Formula & Symmetry & Theory & Remark & Formation energy [eV/atom] & lab value \\
\hline
Ge2SbInTe5 & P3m1 & PET-OMat-S (machine-learned potential) & doubtful: it includes the strain energy of another functional's geometry & -0.14 & - \\
NbSiAs & P4/nmm & PET-OMAD-S (machine-learned potential) & - & -0.67 & - \\
Ga3InN4 & Cmmm & LDA & - & -0.24 & - \\
gallium(II) sulfide & R3m & r2SCAN+D4 & - & -0.82 & GaS (P63/mmc): formation enthalpy = -46.4 kcal/mol (298 K, combustion calorimetry) \\